DFT results

| Formula | Space group | System | Theory | Remark | Result |
|---|---|---|---|---|---|
| cubic perovskite PbTiO3 | - | - | HSE06 | - | calculated bandgap energy 2.76 eV |
| MoRu2Ni2Al4 | No. 156 | - | PBEsol | - | electronic density of states near the Fermi level (within about 0.2 eV) 0.720 states/eV per atom |
| ordered CdS0.5Se0.5 | No. 156 | under biaxial strain of +1.5% in the (11-20) plane | MACE-MPA-0+D3(BJ) (machine-learned potential) | - | volume per atom 27.4 Å³/atom |
| SnGeSb8Te14 | P2/m | - | PET-OMat-S (machine-learned potential) | doubtful: it includes the strain energy of another functional's geometry | ΔH_f -0.13 eV/atom |
| Rb2CrF6 | No. 225 | under biaxial strain of +2% in the (001) plane | PBEsol | - | spin polarisation of the electronic states near the Fermi level 100 %; maximum atom-resolved spin moment 1.885 μ_B; ΔE vs. the undeformed cell 0.456 meV atom⁻¹; ⟨σ_∥⟩ (tension positive) 0.491 GPa |
| Ni | No. 225 | -1.5% biaxial strain in (111), no Poisson relaxation | MEAM (force field) | - | ΔE vs. the undeformed cell 7.562 meV atom⁻¹; ⟨σ_∥⟩ (tension positive) -7.718 GPa |
| CuInW2O8 | No. 15 | +1% biaxial strain in (001), no Poisson relaxation | AM05 | - | calculated bandgap energy 0.68 eV |
| ordered Ta0.5Nb0.5O2 | No. 47 | uniaxial strain ε = +1% along [010] | r2SCAN | - | largest Nb–ligand distance in the first coordination shell 2.095 Å; average lateral strain -0.210 % |